[an optimally tuned hybrid (PBE-based, with a spin-orbit correction)] LiGaS2 (Pna21): calculated difference between the minimum direct gap and the fundamental gap with the optimally tuned hybrid functional = 0.00 eV
[an optimally tuned hybrid (PBE-based)] tetragonal lithium nitridovanadate (I-42m): calculated difference between the minimum direct gap and the fundamental gap with the optimally tuned hybrid functional = 0.23 eV, tuned fraction of short-range exact exchange = 17.7 %, quadratic spread of the Wannier function used to tune the functional = 1.59 Å²
[an optimally tuned hybrid (PBE-based, with a spin-orbit correction)] BaHgO2 (P63/mmc): calculated difference between the minimum direct gap and the fundamental gap with the optimally tuned hybrid functional = 0.33 eV
[an optimally tuned hybrid (PBE-based)] monoclinic Na4VO4F (P21): calculated difference between the minimum direct gap and the fundamental gap with the optimally tuned hybrid functional = 0.03 eV, tuned fraction of short-range exact exchange = 25.7 %, quadratic spread of the Wannier function used to tune the functional = 1.00 Å²